Calculated properties

[r2SCAN] lattice diffusion of Pt in Ru (remark: this method missed its lab check): energy barrier for migration of the pair formed by Pt on a Ru site and a Ru vacancy = 2.43 eV
[RPBE//r2SCAN+rVV10] MgF2(110), ligand transfer F* + AlCl(CH3)2 → Cl* + AlF(CH3)2, which hands Cl to a top Mg atom (originally bonded to 5 F), 1.58 nm² cell (remark: not checked against measurements; the ligand ends on another atom): reaction energy from the strongest-bound state located to the separated products = 1.18 eV
[r2SCAN+rVV10] (111) surface of β-PbF₂, reaction Pb(acac)* + F* + Hacac(g) → Pb(acac)2* + HF(g) at a top Pb atom (originally bonded to 7 F), in-plane supercell area: 1.35 nm2 (remark: not checked against measurements; a state may be metastable; may include a rearrangement of the surface): ΔE of ligand uptake = 0.29 eV
[HSE06-D3(BJ)//r2SCAN+rVV10] bare α-Al2O3(0001), ligand transfer O* + BF3 → O-BF2* + F*, which hands F to a top Al atom (originally bonded to 3 O), 1.37 nm² cell (remark: not checked against measurements; other bonds change too): reverse barrier = 0.80 eV
[r2SCAN+rVV10] (1̄11) facet of monoclinic HfO₂ hydroxylated to 2.3 terminal and 2.3 bridging OH sites per nm², band of the skeletal bend at CH bonded to two C and Hf (mixed with the bend of CH bonded to two C and Hf; skeletal bend at Hf bonded to 10 C, Cl and O; the higher in wavenumber of 2 such; 4 modes per cell) at the reacting site after the step O-H* + HfCp2Cl2 → O-Hf(C5H5)2Cl* + HCl, slab model with a cell area of 1.3 nm² (remark: such values missed their lab check in r2SCAN+rVV10; the product may have lower forms): ω_harm (intensity-weighted mean) = 860 1/cm
[ωB97M-V/SMD//B3LYP-D4 with 12 explicit outer waters] substitution step from [B(H₃SiO₄)(OH)₂] + H₄SiO₄ to [B(H₃SiO₄)₂(OH)] + H₂O in water, ligand, in any protonation state: silicate (remark: not checked against measurements, and ωB97M-V/SMD's mean absolute error on binding constants is 2.5 log units): log K at 25 °C = -2.1, ΔG°_rxn(25 °C) = 11.8 kJ mol⁻¹
[PBEsol] rock-salt TaC, hafnium incorporated on the tantalum sublattice (remark: not checked against measurements): relaxation volume = 2.1 Å³, slope of the defect formation energy versus biaxial strain in the (001) plane (tensile positive) = -76 meV/%, strain coefficient of the formation energy for uniaxial stress along [100], tension positive = -33 meV/%
[r2SCAN+rVV10] Ge dangling bond, two Ge and one Si backbonds, near the SiO₂/Si₀.₂₅Ge₀.₇₅(001) interface with relaxed Si₀.₂₅Ge₀.₇₅, 0.5 Å into the Si0.25Ge0.75 from interface 2, total charge 0, reaction: Ge-H + HF → Ge-F + H2 (remark: one path at one site in one model; the products have a lower arrangement; not checked against measurements): reverse barrier = 1.04 eV, energy of the final state relative to the initial state = 0.54 eV
[ωB97M-V//ωB97X-D3(BJ)] vapor-phase conversion of Zn(C₂H₅)₂ and CH₃ into Zn(C₂H₄)(C₂H₅) and CH₄ by an abstraction mechanism (remark: this method missed its lab check on activation energies): ΔH‡ (298 K, doublet path, vs. separated reactants) = 42.6 kJ mol⁻¹
[rev-vdW-DF2] a bilayer of MoSiGeN4 (N-Si-N-Mo-N-Ge-N from the bottom) on WSi2N4 in AbBcBbA CaAbAaC stacking, sites lettered from the bottom, anions in capitals, strained to a common lattice (remark: not checked against measurements): relative energy with respect to AbBcBbA BcCaCcB stacking = 0.10 meV per unit cell, interlayer spacing d (between the facing atomic planes) = 2.996 angstrom, potential step ΔV (upper minus lower vacuum) = -719.7 mV, rigid-layer shear mode frequency = 15.8 1/cm, LB mode frequency (rigid-layer approximation) = 28.4 1/cm
[optB88-vdW//rev-vdW-DF2] reaction Ir(EtCp)(cod)* → Ir(EtCp)* + cod* on Ir(111) precovered with 0.6 (EtCp) per nm², 1.61 nm² cell, cod: 1,5-cyclooctadiene (remark: the same calculation in rev-vdW-DF2 missed its lab check on clean surfaces' barriers; a lower path, on which other bonds change too, may exist; DFT didn't follow the whole path): reaction barrier measured from the adsorbed reactant = 1.87 eV, apparent activation energy relative to the gas-phase reactant = 0.38 eV
[r2SCAN+rVV10//rev-vdW-DF2] BH₃ adsorbed on Mo(110) with a precoverage of 2.7 N(CH₃)₂ nm⁻², periodic surface cell of 1.12 square nanometres (remark: the same calculation in rev-vdW-DF2 missed its lab check on clean surfaces): ΔE_ads (negative for stable adsorption) = -3.25 eV, ΔE_ads relative to the clean surface (positive = weaker adsorption) = -0.07 eV
[PBE0-D3(BJ) on r2SCAN+rVV10 geometries] BPSG (Si₂₈B₆P₄O₇₅ model, Si:B:P = 14:3:2), reaction Si-O + HBr → Si-Br + H-O of one molecule with one Si-O bond, for one reaction site picked to give a low-energy transition state, where O joining 1 B and 1 Si at 123° is displaced from Si bonded to 4 O, breaking a 1.62 Å bond (remark: the glass is a bond-switching model; a higher saddle may lie on the way): theoretical Γ-point band gap of the cell at the transition state = 7.11 eV
[harmonic transition-state theory on rev-vdW-DF2] loss of one O atom from adsorbed O₃ to the Rh(211) surface, leaving O₂* and O*, at a chlorine precoverage of 5.6 atoms per nm², periodic surface cell of 1.07 square nanometres (remark: this method missed its lab check on clean surfaces' barriers; an adsorbed state may be short-lived; no saddle, as the path falls straight to the products; may be too fast, as any rise to the separated fragments isn't counted; a reactant or product has no intact minimum): log10 of the backward rate constant in site⁻¹ s⁻¹ at 300 °C and unit coverages = 1.7
[r2SCAN] amorphous phase of In-Ga-Zn-O with 2:1:3 cation stoichiometry, In atom (neighbours O at 2.13, 2.16, 2.19, 2.25 and 2.27 Å; H at 1.92 Å; nearest metal Zn at 3.20 Å; 1.92 Å from the defect) at an O vacancy holding two H (charge +2; as one H on metal and a hydroxyl; the missing O was bonded to 3 In and 1 Zn; nearest metals In at 2.1 Å, In at 2.1 Å, Zn at 2.5 Å, In at 2.6 Å and Zn at 3.2 Å) (remark: such values missed their lab check, which had only other elements; a learned potential made the glass): C_Q(¹¹⁵In) = 200 MHz, EFG asymmetry parameter η = 0.20
[r2SCAN+rVV10] a-Si₃N₄ with F and NH in a rearranged structure, after HF adsorption at 1.7 per nm², in-plane supercell area: 1.16 nm2 (remark: a rebuilt layer, which a real surface needn't reach; from a provisional projection; one patch of a glass that a learned potential made): pre-modification mean ICOHP of the back bonds to N that survive, at surface Si that becomes bonded to 1 added F = -7.91 eV, avg. ICOHP (Si–N back bonds, intact), after modification, surface Si bound to 1 added F = -8.31 eV